DFT results

CrTa2O5N in Pmn21, #31 by r²SCAN+U and HSE06 → low-frequency dielectric constant 33
K2AuSb in Cmcm, #63 by r²SCAN and r²SCAN+rVV10 → low-frequency dielectric constant 12
Li3(TeO3)(OH) in P21/m, #11 by r²SCAN and r²SCAN+rVV10 → low-frequency dielectric constant 6
NaSnP in P63mc by r²SCAN and r²SCAN+rVV10 → low-frequency dielectric constant 13
Cu6NbVSe8 in P-42m by r²SCAN → low-frequency dielectric constant 8
Sr5Si2N6 in C2/c by r²SCAN → low-frequency dielectric constant 20
Y2Ti2O7 in Cmc21, #36 by r²SCAN → low-frequency dielectric constant 35
Mg2(SeO3)F2 in Pnma, #62 by r²SCAN → low-frequency dielectric constant 7
CrPSe4 in C2/m, #12 by r²SCAN+rVV10 and PBEsol+U → low-frequency dielectric constant 13
Zr2Ni2GaBi in I-42d by r²SCAN → low-frequency dielectric constant 26
Ag2MnF5 in C2/c, #15 by r²SCAN+U and HSE06 → low-frequency dielectric constant 7
Pr(HF)(BF4)2F in P21/m, #11 by r²SCAN → low-frequency dielectric constant 5
Ca3As2 in P-3m1, #164 by r²SCAN and r²SCAN+rVV10 → low-frequency dielectric constant 15
MoOCl3 in P21/c, #14 by r²SCAN+U+rVV10 and HSE06 → low-frequency dielectric constant 5
YCu3S3 in P-31m, #162 by r²SCAN → low-frequency dielectric constant 15
Y2AgF7 in R-3m, #166 by r²SCAN → low-frequency dielectric constant 9
KLi2BO3 in Pnma, #62 by r²SCAN → low-frequency dielectric constant 9
La2GaN3 in C2/c, #15 by r²SCAN → low-frequency dielectric constant 38
CsTbS2 in R-3m by r²SCAN and r²SCAN+rVV10 → low-frequency dielectric constant 12
CrSnRuO6 in P42nm by PBEsol+U → low-frequency dielectric constant 21
MnIn2GaO6 in P1, #1 by r²SCAN+U and HSE06 → low-frequency dielectric constant 15
Sr2FeNbO6 in P21/c, #14 by r²SCAN+U and HSE06 → low-frequency dielectric constant 46 [experiment: SrFe0.5Nb0.5O3 (alloy): static permittivity = 45 (ceramic, microwave frequency)]
LaFeIrO6 in P312 by r²SCAN+U and HSE06 → low-frequency dielectric constant 30
Ba2Ca(BO3)2 in C2/m, #12 by r²SCAN → low-frequency dielectric constant 12